compound & space group & system & method & remark & ionization energy [eV] \\
\hline
Si$_2$CGe(11$\bar{2}$0) surface & #156 & film 6.9 angstroms in thickness & DFT-PBEsol & - & 4.44 \\
GaIn$_2$AsSb$_2$(010) surface & #44 & film 20.2 angstroms in thickness & DFT-PBE & doubtful: the k-points may have missed a band edge, or a crossing of bands & 4.52 \\
Zn$_3$CdMg$_2$O$_6$(10$\bar{1}$0) surface & #157 & film 5.0 angstroms in thickness & DFT (r2SCAN) & - & 5.95 \\
boron nitride (BN) & #187 & two-dimensional crystal, 3L & DFT (r2SCAN) & - & 6.00 \\
BiLiCl$_2$Br$_2$ & #65 & two-dimensional crystal, 5L & r2SCAN+rVV10 & - & 7.02 \\
GeSb2Te4 & - & neutral Te vacancy (next to 3 Ge and 3 Sb) in a sheet, 28-atom cell & PBE0@PBE & doubtful & 5.69 \\
ZnBeO$_2$(11$\bar{2}$0) surface & #156 & film 5.9 angstroms in thickness & HSE06@PBE & - & 7.61 \\
SnGe$_3$S$_2$Se$_6$ & - & two-dimensional crystal & PBEsol+D3 & doubtful & 5.54 \\